{"formula": "SrCaNi₂As₂", "sg": "P-3m1", "xc": "r2SCAN meta-GGA", "absorption cross section per unit volume of a small sphere in water from 400 to 700 nm [μm²/μm³]": 31, "absorption cross section per unit volume of a small sphere in water from 700 to 1350 nm [μm²/μm³]": 6.3}
{"formula": "Mg₄RhPt₂", "sg": "R-3m", "xc": "r2SCAN meta-GGA", "density of states at the Fermi level with spin-orbit coupling [per eV per atom]": 0.30, "cohesive energy including spin-orbit coupling [eV/atom]": 3.86}
{"formula": "KYb(NH2)4", "sg": "C2/c", "xc": "r²SCAN shifted to the HSE06 gap", "direct-transition absorption onset at α = 1 × 10⁴ cm⁻¹ [eV]": 4.11, "calculated absorption edge offset above Eg [eV]": 0.08, "direct-transition absorption onset at α = 10 × 10⁴ cm⁻¹ [eV]": 4.87, "direct optical absorption coefficient α at λ = 589 nm [per μm]": 0.00, "theoretical maximum power conversion efficiency of a 0.5 μm thick solar cell from direct absorption [%]": 0.0}
{"formula": "C14H12O8Zn2", "sg": "I41/a", "xc": "r²SCAN+rVV10", "2p orbital population per O atom (occupied states)": 4.8, "oxygen 2p band centre (filled states only, valence band top at zero) [eV]": -3.36}
{"formula": "LaAg₂SnGe", "sg": "I4mm", "xc": "r2SCAN meta-GGA", "average Bader volume per La atom [Å^3]": 24.0, "average Bader volume per Ag atom [Å^3]": 21.0, "average Bader volume per Sn atom [Å^3]": 26.0, "average Bader volume per Ge atom [Å^3]": 21.8}
{"formula": "Ba₃NdRu₂O₉", "sg": "P6₃/m", "xc": "r2SCAN meta-GGA", "C11 [GPa]": 195, "C12 [GPa]": 80.6, "C13 [GPa]": 96.7, "C33 [GPa]": 167, "C44 [GPa]": 38.8}
{"formula": "KRaUO₄", "sg": "I4mm", "xc": "r²SCAN+U", "atomic volume [Å³/atom]": 19}
{"formula": "NaMn₂AsO₆", "sg": "R3", "xc": "r²SCAN+U", "2p orbital population per O atom (occupied states)": 5.0, "oxygen 2p band centre (filled states only, valence band top at zero) [eV]": -3.78}